Computed values

tetragonal CuZn2AlS4 (space group I-42m, tetragonal) by r2SCAN meta-GGA → mh (∥ ab) 1.8 m₀, hole effective mass along c 1.2 m₀
orthorhombic Cs2OsO4 (space group Cmcm, orthorhombic) by r²SCAN+rVV10 → hole effective mass along c 7.0 m₀, effective mass of holes in the a direction 9.7 m₀
monoclinic C15H12N2O2 (space group P21, monoclinic) by r²SCAN+rVV10 → effective mass of holes in the a direction 4.9 m₀, hole effective mass along the b axis 46 m₀
orthorhombic Mg14CoAlO16 (space group Pmmm, orthorhombic) by r²SCAN+U → effective mass of holes in the a direction 2.9 m₀